Computed values

HSE06+D3 run on hercynite (Al2FeO4) (remark: D3 may have made this false; in its own antiferromagnetic order) finished: net magnetic moment μ = 0.00 μ_B/atom
rVV10 run on hexagonal CrH (P63/mmc) finished: net magnetic moment μ = 0.00 μ_B/atom
HSE06+D3 run on Pb2MnO4 (P-421c) (remark: in its own antiferromagnetic order) finished: net magnetic moment μ = 0.00 μ_B/atom
OFR2 run on lacunar spinel GaMo4S8 (#216) finished: net magnetic moment μ = 0.08 μ_B/atom